Calculations on AlInGa2O6 (space group Cm) with MACE-MPA-0 (machine-learned potential) yield a Debye temperature from elastic constants of 440.4 K.
Calculations on Hf2TeSO10 (space group Pmc2_1, #26) with RPBE (remark: doubtful) yield a direction-averaged hole mass m_h (harmonic mean) of 2.017 m0.
Calculations on the (11-20) LaY3O6 surface (space group P3m1, #156) (slab thickness = 5.6 Å) with r2SCAN yield a calculated minimum direct energy gap of 3.078 eV.
With PBE, we obtain for the (1 0 0) CoPtGeSi surface (space group P2_1, #4) (slab thickness = 14.4 Å) a density of states within about 0.2 eV of the Fermi energy of 0.567 states/eV per atom.
With r²SCAN+D3(BJ), we obtain for a Bi atom occupying a Ta lattice site in TaMoS2Se2 (space group P-6m2, #187) (sublattice concentration 1/4) a substitution energy of 4.89 eV.
Calculations on a Se atom occupying a P lattice site (site 1 of 2) in NbP (space group Imm2, #44) (+0.75% biaxial strain in the (100) plane, 1/18 doping) with PET-OMat-S (machine-learned potential) yield a substitution energy of 0.50 eV.
Calculations on a two-dimensional crystal of CdI2-type HfS2 (4L) with PBE+D3(BJ) yield a nearest-neighbor distance averaged over all atoms of 2.537 Å, a thickness d from the bottommost to the topmost atom of 20.19 Å and a mean layer spacing of 5.760 Å.
Calculations on InAlB2Sb4 (space group Cm, #8) with PBE+D3(BJ) (remark: doubtful: it includes the strain energy of another functional's geometry) yield a heat of formation of 0.41 eV per atom.
Calculations on a two-dimensional crystal of ordered HfSe1.25S0.75 with PBEsol yield an electron affinity (EA) of 5.16 eV.
Calculations on Cs2Cd2Cl3Br3 (space group P-6m2, #187) with PBEsol (remark: doubtful: it includes the strain energy of another functional's geometry) yield a heat of formation of -1.47 eV per atom.
Calculations on V substituting for Hf in a sheet of HfNCl (1 in 8) with PBE yield a cell length a of 3.559 Å, a thickness d from the bottommost to the topmost atom of 6.238 Å, an average distance from the dopant site to its 4 nearest neighbors of 1.963 Å and a relative variation of the area per atom of -1.613 %.
Calculations on the neutral Pb vacancy in Li3Pb (space group Fm-3m, #225) (32-atom supercell, Pb-rich conditions) with PBEsol yield a defect formation enthalpy ΔH_f of 1.49 eV.
Calculations on the (1 1 0) IrWO5 surface (space group Amm2, #38) (slab thickness = 6.8 Å) with r2SCAN yield an electron work function of 6.67 eV.
With r2SCAN, we obtain for AlIn3C2O2 (space group P3m1, #156) a density of states within about 0.4 eV of the Fermi energy of 0.152 states/eV per atom.
With r2SCAN, we obtain for a neutral N vacancy in NaNO2 (space group Imm2) (32-atom cell) a net spin magnetisation per cell of 1 μ_B and a largest single-site spin moment (m_max) of 0.439 μ_B.
With SevenNet-l3i5 (machine-learned potential), we obtain for ZrWN2 (space group P-6m2, #187) a heat of formation of -0.63 eV per atom.
With PET-OMat-S (machine-learned potential), we obtain for the (1 0 0) CoGa3 surface (space group P4_2/mnm, #136) (slab thickness = 12.5 Å) a surface energy σ of 1.40 J/m^2.
Calculations on the (1 1 0) YScN2 surface (space group P4/mmm, #123) (slab thickness = 11.8 Å) with PBE yield a surface energy σ of 0.91 J/m^2.
Calculations on a two-dimensional crystal of ZrNBr (space group Pmmn, #59) (layer count 1) with HSE06@PBE yield a calculated band gap E_g of 3.14 eV.
With PBEsol, we obtain for Zn substituting for In in InAl3N3As (space group P3m1) (under +3% of biaxial strain in the (0001) plane (on the ordered crystal's own axes), 1 in 4) (remark: doubtful) a density of states within about 0.4 eV of the Fermi energy of 0.076 states/eV per atom.
With r2SCAN, we obtain for the (0 1 0) Pt5NiSi3 surface (space group Amm2, #38) (slab thickness = 22.5 Å) a density of states within about 0.2 eV of the Fermi energy of 0.219 states/eV per atom.
Calculations on neutral Mg on the P site in MgPd5P (space group P4/mmm, #123) (supercell size: 28 atoms) with r2SCAN yield a mean outward NN displacement Δr around the defect of 0.088 Å and a largest host-atom relaxation distance of 0.089 Å.
With PET-OMat-S (machine-learned potential), we obtain for the neutral Hf vacancy in scheelite HfGeO4 (relative to the pure elements, supercell of 24 atoms) a defect formation enthalpy ΔH_f of 16.66 eV.
With PBE, we obtain for the neutral Ga vacancy (site 1 of 2) in In2GaN3 (space group P3m1, #156) (relative to the pure elements, supercell of 36 atoms) a defect formation enthalpy ΔH_f of 6.04 eV.
With LDA, we obtain for the (0 0 1) FeCo2Pd2 surface (space group C2/m, #12) (slab thickness = 10.4 Å) a total magnetic moment per atom of 1.41 μ_B/atom.
Calculations on neutral Ge on the Si site (site 3 of 3) in ordered Si0.5Ge0.5 (space group C2/m, #12) (36-atom supercell, Ge-rich conditions) with PET-OMAD-S (machine-learned potential) yield a defect formation enthalpy ΔH_f of 0.02 eV.
Calculations on a Ni atom occupying a Co lattice site in MnCo2Ge (space group Fm-3m, #225) (with 6.25% nickel) with vdW-DF-C09 (remark: doubtful: the average over energy may be far from the value at the Fermi level itself, and can even change the other way) yield a spin polarization near the Fermi level of 36.59 %.
With PBEsol, we obtain for the (1 0 0) TaSiAs surface (space group P4/nmm, #129) (slab thickness = 8.7 Å) a surface energy σ of 2.14 J/m^2.
Calculations on a F atom occupying a N lattice site (site 2 of 4) in TiMo7N8 (space group P3m1, #156) (sublattice concentration 1/16) with PBE yield a density of states within about 0.4 eV of the Fermi energy of 0.432 states/eV per atom.
Calculations on the neutral Nb vacancy (3-fold site) in Nb3AlC2 (space group P6_3/mmc, #194) (supercell size: 48 atoms) with optB88-vdW yield a density of states within about 0.4 eV of the Fermi energy of 0.313 states/eV per atom.
Calculations on the (11-20) Cd2Mn3Te5 surface (space group R3m, #160) (slab thickness = 4.5 Å) with PBE (remark: not the ground state; doubtful: it includes the strain energy of another functional's geometry) yield a surface energy σ of 0.27 J/m^2.
With r2SCAN, we obtain for A15 Nb3Ge (space group Pm-3n) a cell length a of 5.145 Å, a density of 8.569 g/cc, a nearest-neighbor distance averaged over all atoms of 2.648 Å and a mean nearest-neighbour (NN) distance of germanium for a coordination number of 12 of 2.876 Å. In experiments on it, a = 5.168 Å (cubic, X-ray diffraction) and the density is 8.47 g/cm³ (β-W type, X-ray density).